{"formula": "Sr2CuF8", "sg": "C2/m", "xc": "HSE12", "maximum atom-resolved spin moment [μ_B]": 0.587}
{"formula": "Ag3Cu", "sg": "Pmmn", "xc": "EAM (force field)", "B_0 [GPa]": 113}
{"formula": "RbKAgSb", "sg": "P-6m2", "xc": "SevenNet-l3i5 (machine-learned potential)", "lowest q = 0 optical phonon frequency ν_opt (minus sign if imaginary) [cm-1]": 30.18}
{"formula": "CsInMo₂O₈", "sg": "#164", "case": "-1.2% uniaxial strain along [11-20]", "xc": "r2SCAN", "computed smallest valence-to-conduction band gap at the same k-point [eV]": 4.572}